r2SCAN + SOC run on GeO₅Sn₃ (#4) finished: SOC-corrected r2SCAN band gap = 1.86 eV
r2SCAN + SOC run on CaLi₂Sb₂Sr (#164) finished: SOC-corrected r2SCAN band gap = 0.69 eV
r2SCAN + SOC run on AuS₂Sc (#166) finished: SOC-corrected r2SCAN band gap = 1.27 eV
r2SCAN + SOC run on LaY2TaO7 (Cmcm) finished: SOC-corrected r2SCAN band gap = 4.13 eV
r2SCAN + SOC run on Na₂O₆Rh₂Ti (#12) finished: SOC-corrected r2SCAN band gap = 1.65 eV
r2SCAN + SOC run on Cs2K2OBr2 (I4/mmm) finished: SOC-corrected r2SCAN band gap = 1.74 eV
r2SCAN + SOC run on RbLiBi2Mo4O16 (C2/c) finished: SOC-corrected r2SCAN band gap = 2.93 eV
r2SCAN + SOC run on MgSnSiO5 (C2/c) finished: SOC-corrected r2SCAN band gap = 3.74 eV
r2SCAN + SOC run on Br₆Cs₂LiRh (#164) finished: SOC-corrected r2SCAN band gap = 1.70 eV
r2SCAN + SOC run on C₁₄H₁₅FN₄O₄ (#2) finished: SOC-corrected r2SCAN band gap = 3.24 eV
r2SCAN + SOC run on Cs2RbPaF8 (I-4m2) finished: SOC-corrected r2SCAN band gap = 4.85 eV
r2SCAN + SOC run on Ba3PtSe2 (Immm) finished: SOC-corrected r2SCAN band gap = 2.08 eV
r2SCAN + SOC run on antimony sulfobromide (SbSBr) (#62) finished: SOC-corrected r2SCAN band gap = 1.90 eV; vs expt.: band gap 2.2 eV (single crystal, photoconductivity spectrum)
r2SCAN + SOC run on Cs₂F₆GaRb (#225) finished: SOC-corrected r2SCAN band gap = 7.20 eV
r2SCAN + SOC run on Nb₂Se₉ (#2) finished: SOC-corrected r2SCAN band gap = 0.91 eV
r2SCAN + SOC run on AlCu₂GaS₂Se₂ (#5) finished: SOC-corrected r2SCAN band gap = 1.33 eV
r2SCAN + SOC run on FO₂Rb₅ (#63) finished: SOC-corrected r2SCAN band gap = 0.61 eV
r2SCAN + SOC run on Al₂B₂₈Cd (#1) finished: SOC-corrected r2SCAN band gap = 0.89 eV
r2SCAN + SOC run on Ba₃HN₃Si (#64) finished: SOC-corrected r2SCAN band gap = 1.70 eV
r2SCAN + SOC run on Br₄Cl₂Cs₂Sn (#12) finished: SOC-corrected r2SCAN band gap = 2.06 eV
r2SCAN + SOC run on AgNpO₈Y₂ (#12) (remark: Its Ag is formally divalent, but has no moment here. Opposed spins weren't tried, and may lie lower and have a far wider gap, so this state and its values may be false) finished: SOC-corrected r2SCAN band gap = 0.85 eV
r2SCAN + SOC run on 3R-molybdenum ditelluride (#160) finished: SOC-corrected r2SCAN band gap = 0.91 eV; vs expt.: MoTe2 (2H): band gap 1.0 eV (indirect)
r2SCAN + SOC run on C₁₂H₁₅NO₄ (#2) finished: SOC-corrected r2SCAN band gap = 1.61 eV
r2SCAN + SOC run on C₂H₃AgN₃O₄Re (#2) finished: SOC-corrected r2SCAN band gap = 2.89 eV
r2SCAN + SOC run on AuBrF₂ (#12) finished: SOC-corrected r2SCAN band gap = 1.56 eV
r2SCAN + SOC run on orthorhombic yttrium molybdate (#60) finished: SOC-corrected r2SCAN band gap = 4.41 eV; vs expt.: Y2Mo3O12 (phase not stated): optical gap 4.1 eV (undoped, sol-gel sample, absorbs water, optical absorption)
r2SCAN + SOC run on MgSiF6·6H2O (P21/c) finished: SOC-corrected r2SCAN band gap = 6.63 eV
r2SCAN + SOC run on Na₂Nb₂SSe₃ (#156) finished: SOC-corrected r2SCAN band gap = 0.70 eV
r2SCAN + SOC run on KTlPb2Br6 (R3) finished: SOC-corrected r2SCAN band gap = 1.83 eV
r2SCAN + SOC run on O₈RbSe₂Y (#164) finished: SOC-corrected r2SCAN band gap = 4.80 eV
r2SCAN + SOC run on LaMgO₆Re (#149) finished: SOC-corrected r2SCAN band gap = 2.36 eV
r2SCAN + SOC run on C30H32N2O8 (P-1) finished: SOC-corrected r2SCAN band gap = 2.43 eV